DFT results

When a cluster of 5 Nb atoms on the bare MgO(100) surface (no reaction with the surface) is calculated with r2SCAN+rVV10 (remark: this method missed its lab check; the flat form isn't level), the energy change on going from the flat-lying to the heaped or upright form is -0.87 eV.
When a 4-atom Mn cluster on bare C54-TiSi₂(001) (no reaction with the surface) is calculated with RPBE (remark: the same calculation in r2SCAN+rVV10 missed its lab check; rests on an intact structure that is metastable against reacting with the surface; its magnetic state differs between methods; the thin slab distorts; the surface is metastable, as it has a lower form), the energy change on going from the flat-lying to the heaped or upright form is 0.95 eV.
We ran HSE06+D3(BJ)//r2SCAN+rVV10 on a 2-atom Ni nanocluster on β-Si₃N₄(101̄0) whose surface holds 4.5 NH₂ and 4.5 NH per nm² (no reaction with the surface) (remark: the same calculation in r2SCAN+rVV10 missed its lab check; may include a change of the surface itself; an atom lies within the surface; a lower flat form between the capping groups may have been missed; rests on an intact structure that is metastable against reacting with the surface) and found that its energy change on going from the flat-lying to the heaped or upright form is 0.09 eV.
We ran r2SCAN+rVV10 on a 4-atom Fe cluster on TiN(111), with a full layer of O in the places of the next N (unreacted with the surface) (remark: this method missed its lab check; an idealized termination) and found that its energy change on going from the flat-lying to the heaped or upright form is -0.27 eV.
When a 5-atom Sb cluster on Ir(111) (unreacted with the surface) is calculated with PBEsol (remark: the same calculation in r2SCAN+rVV10 missed its lab check), the energy change on going from the flat-lying to the heaped or upright form is 3.25 eV.
When a 6-atom Nb cluster on Cu(100) (unreacted with the surface) is calculated with RPBE (remark: the same calculation in r2SCAN+rVV10 missed its lab check), the energy change on going from the flat-lying to the heaped or upright form is 0.83 eV.
We ran r2SCAN+rVV10 on a cluster of 4 Ta atoms on the bare RuAl(110) surface (no reaction with the surface) (remark: this method missed its lab check; the slab's magnetism may be an artefact) and found that its energy change on going from the flat-lying to the heaped or upright form is 2.10 eV.
When a cluster of 5 Re atoms on the bare AlN(101̄0) surface (no reaction with the surface) is calculated with rev-vdW-DF2 (remark: the same calculation in r2SCAN+rVV10 missed its lab check; a larger cell may hold a lower, longer shape), the energy change on going from the flat-lying to the heaped or upright form is 0.14 eV.
When a 5-atom Sn cluster on bare Ge(100), with buckled dimers (p(2×2)) (unreacted with the surface) is calculated with rev-vdW-DF2 (remark: the same calculation in r2SCAN+rVV10 missed its lab check; the flat form isn't level), the energy change on going from the flat-lying to the heaped or upright form is 0.87 eV.
We ran r2SCAN+rVV10 on an adsorbed Mn 5-mer on O-modified Ru(0001) (2×2 adlayer, θ = 1/4, hcp threefold sites) (no reaction with the surface) (remark: this method missed its lab check; a larger cell may hold a lower, longer shape; rests on an intact structure that is metastable against reacting with the surface; the slab's magnetism may be an artefact) and found that its energy change on going from the flat-lying to the heaped or upright form is 1.09 eV.
When an adsorbed palladium cluster of 5 atoms on single-layer MoTe₂ (no reaction with the surface) is calculated with PBEsol (remark: the same calculation in r2SCAN+rVV10 missed its lab check), the energy change on going from the flat-lying to the heaped or upright form is 0.01 eV.
We ran r2SCAN+rVV10 on a 6-atom Co cluster on CH₃-terminated Si(111), with one CH₃ per top-layer Si atom (no reaction with the surface) (remark: this method missed its lab check; may include a change of the surface itself; an atom lies within the surface; the lowest form lies wholly beneath the top layer; a larger cell may hold a lower, longer shape; the flat form isn't level) and found that its energy change on going from the flat-lying to the heaped or upright form is -0.73 eV.